First-principles data

ωB97M-V//r²SCAN+rVV10 predicts that SiH2Cl2 adsorbed on the clean InP(110) surface (coverage 0.68 per nm², reacted: split into SiH2Cl (on P) and Cl (on In), 1 Si-Cl bond opened) (remark: the same calculation in r2SCAN+rVV10 missed its lab check; other products may be lower) has an energy change on reactive adsorption of the gas-phase molecule (negative if exothermic) of -1.40 eV.
r²SCAN+rVV10 predicts that zincblende AlN with 4.17% of the cations replaced by Ca and 4.17% of the anions by O (0 GPa, Al46Ca2N46O2 quasirandom supercell, single configuration) has a cell volume normalized per cation site of 21.23 Å³.
DFT-r2SCAN predicts that nickel impurity atoms dissolved in tantalum hemicarbide (P-3m1) (rich limits from the elemental reference phases or the onset of spontaneous vacancy formation, neglecting secondary compound phases) (remark: not checked against measurements) has an equilibrium interstitial diffusion activation energy Q in the Ta-rich limit, measured from its lowest-energy site of 3.36 eV and an equilibrium interstitial diffusion activation energy Q in the C-rich limit, measured from its lowest-energy site of 4.46 eV.
ωB97M-V/SMD//B3LYP-D4 predicts that Si-H cleavage by HF2⁻(aq) in SiH(SiH3)2-H (cluster model for Si) (2 additional explicit water molecules, 1 M etchant, associative mechanism) (remark: this method missed its lab check) has an E_el(reactant complex) − E_el(separated reactants) of -16.8 kJ/mol, an electronic energy of TS1 (Si–F bond formation) relative to the isolated reactants of 20.1 kJ/mol, an electronic energy of the adduct intermediate relative to the separated reactants of 14.1 kJ/mol, an E_elec of the Si–H cleavage/H-transfer transition state TS2 relative to the sum of the isolated reactant energies of 30.0 kJ/mol and an electronic energy of the post-reactive complex measured from the reactants at infinite separation of -76.5 kJ/mol.